Q: What does r2SCAN give for La₃NpO₈ (No. 63)?
A: The average net Bader charge per La atom is 2.19 e, the average net Bader charge per Np atom is 2.89 e and the average net Bader charge per O atom is -1.18 e.

Q: What does r2SCAN give for Zr₂Al₃C₄ (No. 194)?
A: The average net Bader charge per Zr atom is 1.95 e, the average net Bader charge per Al atom is 2.37 e and the average net Bader charge per C atom is -2.75 e.

Q: What does r2SCAN+rVV10 give for CeEuP₂ (No. 166)?
A: The average net Bader charge per Ce atom is 1.71 e, the average net Bader charge per Eu atom is 1.49 e and the average net Bader charge per P atom is -1.60 e.

Q: What does r2SCAN give for Y₂TiPd₉ (No. 123)?
A: The average net Bader charge per Y atom is 1.73 e, the average net Bader charge per Ti atom is 1.59 e and the average net Bader charge per Pd atom is -0.56 e.

Q: What does r2SCAN give for MnCu₅Ga₂ (No. 123)?
A: The average net Bader charge per Mn atom is 0.65 e, the average net Bader charge per Cu atom is -0.18 e and the average net Bader charge per Ga atom is 0.12 e.

Task: estimate the r2SCAN result for BaInIrO₆ (No. 149).
Answer: average net Bader charge per Ba atom 1.71 e, average net Bader charge per In atom 1.97 e, average net Bader charge per Ir atom 2.43 e and average net Bader charge per O atom -1.02 e

Task: estimate the r2SCAN+rVV10 result for Cs₄Th₂(P₂S₆)₃ (No. 2).
Answer: average net Bader charge per Cs atom 0.84 e, average net Bader charge per Th atom 2.39 e, average net Bader charge per P atom 1.38 e and average net Bader charge per S atom -0.91 e

Task: estimate the r2SCAN result for Y3ScC2Se2 (P3m1).
Answer: average net Bader charge per Y atom 1.85 e, average net Bader charge per Sc atom 1.77 e, average net Bader charge per C atom -2.27 e and average net Bader charge per Se atom -1.39 e

Task: estimate the r2SCAN result for Mn₆FeCo₅ (No. 71).
Answer: average net Bader charge per Mn atom 0.44 e, average net Bader charge per Fe atom -0.25 e and average net Bader charge per Co atom -0.48 e

Q: What does r2SCAN give for MnFe₂Ni (No. 139)?
A: The average net Bader charge per Mn atom is 0.45 e, the average net Bader charge per Fe atom is 0.06 e and the average net Bader charge per Ni atom is -0.56 e.

Task: estimate the r2SCAN result for SrPdSn (No. 62).
Answer: average net Bader charge per Sr atom 1.34 e, average net Bader charge per Pd atom -1.09 e and average net Bader charge per Sn atom -0.26 e

Q: What does r2SCAN give for NbW₂Mo₃ (No. 65)?
A: The average net Bader charge per Nb atom is 0.74 e, the average net Bader charge per W atom is -0.30 e and the average net Bader charge per Mo atom is -0.04 e.

Task: estimate the r2SCAN result for NdCoSi₂ (No. 63).
Answer: average net Bader charge per Nd atom 1.52 e, average net Bader charge per Co atom -0.82 e and average net Bader charge per Si atom -0.35 e

Task: estimate the r2SCAN+rVV10 result for K₂PaPuSe₄ (No. 10).
Answer: average net Bader charge per K atom 0.79 e, average net Bader charge per Pa atom 2.00 e, average net Bader charge per Pu atom 1.60 e and average net Bader charge per Se atom -1.30 e

Task: estimate the r2SCAN result for Ba₂SnS₃F₂ (No. 62).
Answer: average net Bader charge per Ba atom 1.63 e, average net Bader charge per Sn atom 1.59 e, average net Bader charge per S atom -1.05 e and average net Bader charge per F atom -0.86 e

Q: What does r2SCAN give for FeNi₃ (No. 62)?
A: The average net Bader charge per Fe atom is 0.42 e and the average net Bader charge per Ni atom is -0.14 e.

Task: estimate the r2SCAN result for Ca₂Au₃InGe₄ (No. 115).
Answer: average net Bader charge per Ca atom 1.46 e, average net Bader charge per Au atom -0.97 e, average net Bader charge per In atom 0.47 e and average net Bader charge per Ge atom -0.12 e

Q: What does r2SCAN give for TeO₃ (No. 62)?
A: The average net Bader charge per Te atom is 3.58 e and the average net Bader charge per O atom is -1.19 e.

Q: What does r2SCAN+rVV10 give for LiUI₆ (No. 162)?
A: The average net Bader charge per Li atom is 0.90 e, the average net Bader charge per U atom is 1.96 e and the average net Bader charge per I atom is -0.48 e.

Task: estimate the r2SCAN+rVV10 result for La₆P₅F (No. 12).
Answer: average net Bader charge per La atom 1.64 e, average net Bader charge per P atom -1.79 e and average net Bader charge per F atom -0.90 e

Task: estimate the r2SCAN+rVV10 result for C₁₁H₁₂Cl₂N₂OS₂ (No. 2).
Answer: average net Bader charge per C atom 0.19 e, average net Bader charge per H atom 0.08 e, average net Bader charge per O atom -1.22 e, average net Bader charge per N atom -0.86 e, average net Bader charge per S atom 0.18 e and average net Bader charge per Cl atom -0.23 e

Q: What does r2SCAN give for Y₂Co₅B₂ (No. 63)?
A: The average net Bader charge per Y atom is 1.53 e, the average net Bader charge per Co atom is -0.42 e and the average net Bader charge per B atom is -0.49 e.

Task: estimate the r2SCAN+rVV10 result for La₈P₃OS₄ (No. 166).
Answer: average net Bader charge per La atom 1.62 e, average net Bader charge per P atom -1.84 e, average net Bader charge per O atom -1.48 e and average net Bader charge per S atom -1.49 e

Task: estimate the r2SCAN result for ZnCo₄Se₈ (No. 216).
Answer: average net Bader charge per Zn atom 0.75 e, average net Bader charge per Co atom 0.57 e and average net Bader charge per Se atom -0.38 e